{"compound": "zinc-blende SiGe", "space_group": "F-43m", "system": "vacancy of Ge next to interstitial F, an ordered alloy, net spin 0 μB at charge +1 and 1 μB at charge 0", "method": "HSE06 hybrid DFT", "remark": "the same atoms are lower as another defect; one charge is never the lowest (negative U); such energies were too low in their lab check", "vertical emission energy for radiative capture of an electron by the defect in charge state +1 [eV]": 0.79, "Franck-Condon photoionization energy for hole release from charge +1 [eV]": 0.31}
{"compound": "monoclinic hafnium dioxide", "space_group": "P21/c, No. 14", "system": "nearest-neighbor H_i–N_O pair, O site with Hf coordination number 3 and average bond distance 2.08 Å, supercell moment 1 μB for charge +3, 0 μB for charge +2, metastable atomic arrangement for charge +2", "method": "HISS", "remark": "one charge is never the lowest (negative U); it has rearranged away from the named sites; the pair isn't bound at some charges; such values missed their lab check", "vertical emission energy for radiative capture of an electron by the defect in charge state +3 [eV]": 2.62, "vertical defect-to-conduction-band transition energy, initial charge +2 [eV]": 5.76}
{"compound": "4H-carborundum", "system": "Au_Si defect, Si_h site, net magnetic moment 1 μB when the charge is -2 and 0 μB when it is -3", "method": "DD-r²SCAN", "remark": "such values missed their lab check", "vertical emission energy for radiative capture of an electron by the defect in charge state -2 [eV]": 0.40, "vertical defect-to-conduction-band transition energy, initial charge -3 [eV]": 0.92, "vertical emission energy for recombination of a valence band hole with the defect in charge state -3 [eV]": 2.58, "Franck-Condon photoionization energy for hole release from charge -2 [eV]": 3.10}
{"compound": "wurtzite zinc monoxide", "system": "N_i defect, net spin moment: 1 μB for charge +2, 2 μB for charge +1, metastable defect configuration for charge +2", "method": "HSE06 hybrid DFT", "remark": "one charge is never the lowest (negative U); such energies were too low in their lab check", "vertical emission energy for radiative capture of an electron by the defect in charge state +2 [eV]": 1.10, "Franck-Condon photoionization energy for hole release from charge +2 [eV]": 1.45}
{"compound": "carbon", "space_group": "Fd-3m, No. 227", "system": "Cu_C defect, total magnetic moment 3 μB for q = 0 and 2 μB for q = -1", "method": "r2SCAN meta-GGA", "remark": "such energies were too low in their lab check", "vertical emission energy for radiative capture of an electron by the defect in charge state 0 [eV]": 1.93, "vertical defect-to-conduction-band transition energy, initial charge -1 [eV]": 2.26, "vertical emission energy for recombination of a valence band hole with the defect in charge state -1 [eV]": 2.10, "Franck-Condon photoionization energy for hole release from charge 0 [eV]": 2.43}
{"compound": "wurtzite GaN", "space_group": "P63mc", "system": "Si on Ga's site next to a vacancy of N, net spin 1 μB at charge +3 and 0 μB at charge +2, in a metastable form at charge +2", "method": "r2SCAN meta-GGA", "remark": "one charge is never the lowest (negative U); the pair isn't bound at some charges; one charge would lose its carrier to a band; such energies were too low in their lab check", "vertical emission energy for radiative capture of an electron by the defect in charge state +3 [eV]": 1.56, "Franck-Condon photoionization energy for hole release from charge +3 [eV]": 0.80}
{"compound": "baddeleyite (zirconium oxide)", "system": "H_i defect, net spin moment: 1 μB for charge 0, 0 μB for charge -1, metastable defect configuration for charge 0", "method": "HISS", "remark": "one charge is never the lowest (negative U); the host also self-traps holes; such values missed their lab check", "vertical emission energy for recombination of a valence band hole with the defect in charge state -1 [eV]": 1.38, "Franck-Condon photoionization energy for hole release from charge 0 [eV]": 5.22}
{"compound": "diamond-cubic germanium", "space_group": "Fd-3m, No. 227", "system": "nearest-neighbor F_i–V_Ge pair, total magnetic moment 2 μB for q = -1 and 1 μB for q = -2", "method": "HSE06 hybrid DFT", "remark": "the spin is unsure; such energies were too low in their lab check", "vertical emission energy for radiative capture of an electron by the defect in charge state -1 [eV]": 0.10, "Franck-Condon photoionization energy for hole release from charge -1 [eV]": 0.69}
{"compound": "α-Al2O3", "space_group": "R-3c", "system": "Ir on Al's site, net spin 2 μB at charge +2 and 1 μB at charge +1", "method": "HISS", "remark": "such values missed their lab check", "vertical emission energy for radiative capture of an electron by the defect in charge state +2 [eV]": 6.88, "vertical defect-to-conduction-band transition energy, initial charge +1 [eV]": 9.04, "vertical emission energy for recombination of a valence band hole with the defect in charge state +1 [eV]": 0.41, "Franck-Condon photoionization energy for hole release from charge +2 [eV]": 2.57}
{"compound": "diamond cubic elemental silicon", "space_group": "Fd-3m, No. 227", "system": "Cl_Si defect, total magnetic moment 1 μB for q = +2 and 0 μB for q = +1", "method": "HISS", "remark": "the spin is unsure; may be a broken-symmetry spin state; such values missed their lab check", "vertical emission energy for radiative capture of an electron by the defect in charge state +2 [eV]": 0.98, "vertical defect-to-conduction-band transition energy, initial charge +1 [eV]": 1.30, "vertical emission energy for recombination of a valence band hole with the defect in charge state +1 [eV]": 0.12, "Franck-Condon photoionization energy for hole release from charge +2 [eV]": 0.45}
{"compound": "beta-Ga2O3", "space_group": "C2/m", "system": "N on O's site, on the O site with 3 Ga neighbours at a mean 1.91 Å, net spin 1 μB at charge +2 and 0 μB at charge +1, in a metastable form at charge +1", "method": "HISS", "remark": "the host also self-traps holes; such values missed their lab check", "vertical emission energy for recombination of a valence band hole with the defect in charge state +1 [eV]": 0.75, "Franck-Condon photoionization energy for hole release from charge +2 [eV]": 4.55}
{"compound": "indium gallium zinc oxide", "space_group": "P2/m, No. 10", "system": "N_i defect, cation-ordered structure, total magnetic moment 0 μB for q = +5 and 1 μB for q = +4", "method": "DD-r²SCAN", "remark": "a lower electronic state was found; one charge is never the lowest (negative U); an unsure charge correction; such values missed their lab check", "vertical emission energy for radiative capture of an electron by the defect in charge state +5 [eV]": 1.72, "Franck-Condon photoionization energy for hole release from charge +5 [eV]": 2.36}
{"compound": "quartz (silicon(IV) oxide)", "space_group": "P3221, No. 154", "system": "Hg_Si defect, net spin moment: 1 μB for charge -1, 0 μB for charge -2, metastable defect configuration for charge -2", "method": "HISS", "remark": "such values missed their lab check", "vertical emission energy for radiative capture of an electron by the defect in charge state -1 [eV]": 3.51, "vertical defect-to-conduction-band transition energy, initial charge -2 [eV]": 5.48, "vertical emission energy for recombination of a valence band hole with the defect in charge state -2 [eV]": 3.49, "Franck-Condon photoionization energy for hole release from charge -1 [eV]": 5.47}
{"compound": "bixbyite indium sesquioxide", "space_group": "Ia-3, No. 206", "system": "Fe_In defect, In site with O coordination number 6 and average bond distance 2.18 Å, supercell moment 3 μB for charge +2, 4 μB for charge +1, metastable atomic arrangement for charge +1", "method": "r2SCAN meta-GGA", "remark": "a lower electronic state was found; such energies were too low in their lab check", "vertical emission energy for radiative capture of an electron by the defect in charge state +2 [eV]": 0.30}
{"compound": "β-trisilicon tetranitride", "system": "Fe_Si defect, total magnetic moment 4 μB for q = 0 and 5 μB for q = -1", "method": "DD-r²SCAN", "remark": "the spin is unsure; may be a broken-symmetry spin state; such values missed their lab check", "vertical emission energy for radiative capture of an electron by the defect in charge state 0 [eV]": 4.84, "vertical defect-to-conduction-band transition energy, initial charge -1 [eV]": 6.43, "vertical emission energy for recombination of a valence band hole with the defect in charge state -1 [eV]": 0.52, "Franck-Condon photoionization energy for hole release from charge 0 [eV]": 2.11}
{"compound": "hafnium zirconate", "space_group": "Pc, No. 7", "system": "V_Zr defect, total magnetic moment 1 μB for q = -1 and 0 μB for q = -2", "method": "HISS", "remark": "the host also self-traps holes; such values missed their lab check", "vertical emission energy for recombination of a valence band hole with the defect in charge state -2 [eV]": 0.73, "Franck-Condon photoionization energy for hole release from charge -1 [eV]": 4.09}